Computed values

crystal  space group  case  theory  remark  result
3C-SiC  F-43m  Se on C's site, charge +2, no free-carrier scattering, 1e20 defects/cm³  r²SCAN + T-matrix and Boltzmann transport  this method missed its lab check on dopants that give free carriers; may not be converged in the phonon mesh  lattice thermal conductivity at 300 K with defect scattering from the mass difference only 230 W m⁻¹ K⁻¹
ZnInGaO4 (IGZO)  R3m  Nb atom occupying a Ga lattice site (NbGa), ordered structure, charge state +2, phonon-carrier scattering neglected, defect concentration 1×10²⁰ cm⁻³, directionally averaged  PBEsol (partly with r²SCAN force constants) + T-matrix and Boltzmann transport  the same calculation in r2SCAN missed its lab check on dopants that give free carriers; the real, disordered material conducts heat much less well  lattice thermal conductivity at 300 K with defect scattering from the mass difference only 23.0 W m⁻¹ K⁻¹
B3 aluminum monophosphide  -  O atom occupying a P lattice site (OP), q = +1, O relaxed off-site, no electron–phonon scattering  r²SCAN + T-matrix and Boltzmann transport  this method missed its lab check on dopants that give free carriers; the defect's scattering is probably a little low  lattice thermal conductivity at 300 K for a defect concentration of 1 × 10¹⁷ cm⁻³ 106 W m⁻¹ K⁻¹; κL at 300 K with 1 × 10¹⁸ defects/cm³ 104 W m⁻¹ K⁻¹; phononic thermal conductivity at 300 K with 1 × 10¹⁹ defects per cubic centimetre 91.6 W m⁻¹ K⁻¹; lattice contribution to the thermal conductivity at 300 K with 1 × 10²⁰ defects per cm³ 50.9 W m⁻¹ K⁻¹; 300 K lattice thermal conductivity at a defect density of 1E21 cm-3 18.9 W m⁻¹ K⁻¹
bixbyite diindium trioxide  Ia-3  Mg atom occupying an In lattice site (MgIn), +1 charge state on the C2 indium site, excluding phonon scattering by free carriers  PBEsol (partly with r²SCAN force constants) + T-matrix and Boltzmann transport  the same calculation in r2SCAN missed its lab check on dopants that give free carriers; the defect's scattering is probably a little low  lattice thermal conductivity at 300 K for a defect concentration of 1 × 10¹⁷ cm⁻³ 12.8 W m⁻¹ K⁻¹; κL at 300 K with 1 × 10¹⁸ defects/cm³ 12.8 W m⁻¹ K⁻¹; phononic thermal conductivity at 300 K with 1 × 10¹⁹ defects per cubic centimetre 12.6 W m⁻¹ K⁻¹; lattice contribution to the thermal conductivity at 300 K with 1 × 10²⁰ defects per cm³ 11.0 W m⁻¹ K⁻¹; 300 K lattice thermal conductivity at a defect density of 1E21 cm-3 6.67 W m⁻¹ K⁻¹